## layered hexagonal (held flat) GaN with Ca on 4.17% of the cation sites and Zr on 4.17% of the cation sites, stress-free, one quasi-random Ga44Ca2Zr2N48 cell
r²SCAN+rVV10 results
volume per cation site: 22.81 Å³
c/a ratio: 1.399

## indium-doped wurtzite Al₀.₆₇Sc₀.₃₃N (12.5% of cation sites), stress-free, one quasi-random Al26Sc16In6N48 cell, lowest unconstrained path found for polarization reversal in 48 formula units
r²SCAN+rVV10 results
volume per cation site (at the transition state): 24.30 Å³
c/a ratio (at the transition state): 1.490
calculated band gap (at the transition state): 2.92 eV

## yttrium-doped wurtzite GaN (33.3% of cation sites), (0001) film at +3% biaxial strain, one quasi-random Ga32Y16N48 cell
r²SCAN+rVV10 results
volume per cation site: 27.21 Å³
c/a ratio: 1.466
mean internal parameter u: 0.4050
mean in-plane stress (positive if tensile): 6.8 GPa

## polar orthorhombic (Pca21) HfO2 with Mg on 3.12% of the cation sites and compensating vacancies on 1.56% of the O sites, (001) film at -2% biaxial strain, one quasi-random Hf31MgO63 cell, uniform polarization reversal through the tetragonal structure
r²SCAN+rVV10 results
volume per cation site (at the transition state): 32.13 Å³
calculated band gap (at the transition state): 4.76 eV

## t-phase (P42/nmc) Hf₀.₅Zr₀.₅O₂ with Ge dopants on 6.25% of cation sites and non-charge-compensating vacancies on 1.56% of O sites, stress-free, one quasi-random Hf15Zr15Ge2O63 cell
r²SCAN+rVV10 results
remark: the tetragonal cell is distorted, and is tetragonal only on average
volume per cation site: 33.30 Å³

## tetragonal (P42/nmc) phase of Hf₀.₅Zr₀.₅O₂ doped with Y on 6.25% of cation sites, with 1.56% of the O sites vacant for charge compensation, clamped to the polar phase's (111) plane at +1% biaxial strain, in its own lowest orientation, one quasi-random Hf15Zr15Y2O63 cell
r²SCAN+rVV10 results
remark: the tetragonal cell is distorted, and is tetragonal only on average
volume per cation site: 33.79 Å³
mean in-plane stress (positive if tensile): 0.9 GPa

## polar orthorhombic HfO₂ (S.G. 29, Pca21), 4.69% O site vacancies, uncompensated, stress-free, Hf32O61 cell, lowest unconstrained path found for polarization reversal in 32 formula units
r²SCAN+rVV10 results
remark: the saddle is unconfirmed
volume per cation site (at the transition state): 32.55 Å³
calculated band gap (at the transition state): 1.45 eV

## Mg:Hf₀.₅Zr₀.₅O₂ in the antipolar Pbca phase, 3.12 cation% Mg, with compensating V_O on 1.56% of O sites, clamped to the polar phase's (001) plane at +2% biaxial strain, in its own lowest orientation, one quasi-random Zr16Hf15MgO63 cell
r²SCAN+rVV10 results
volume per cation site: 33.93 Å³
mean in-plane stress (positive if tensile): 6.8 GPa

## wurtzite AlN with Zn on 4.17% of the cation sites and Ta on 2.08% of the cation sites, stress-free, one quasi-random Al45Zn2TaN48 cell
r²SCAN+rVV10 results
volume per cation site: 21.01 Å³
c/a ratio: 1.600
mean internal parameter u: 0.3819

## planar-constrained hexagonal h-ZnO with 8.33% of the cations replaced by Be, stress-free, one quasi-random Zn44Be4O48 cell
r²SCAN+rVV10 results
volume per cation site: 21.80 Å³
c/a ratio: 1.352

## wurtzite AlN alloyed with Sr and Ti at 4.17% and 4.17% of the cation sites, respectively, stress-free, one quasi-random Al44Sr2Ti2N48 cell
r²SCAN+rVV10 results
volume per cation site: 21.53 Å³
c/a ratio: 1.593
mean internal parameter u: 0.3832

## polar orthorhombic (Pca2_1) Hf₀.₅Zr₀.₅O₂, Al on 6.25% of cation sites, Ga on 6.25% of cation sites, compensating O vacancies on 3.12% of O sites, stress-free, one quasi-random Hf14Zr14Al2Ga2O62 cell, lowest unconstrained path found for polarization reversal in 32 formula units
r²SCAN+rVV10 results
remark: the polar phase is strongly distorted
volume per cation site (at the transition state): 32.73 Å³
calculated band gap (at the transition state): 4.04 eV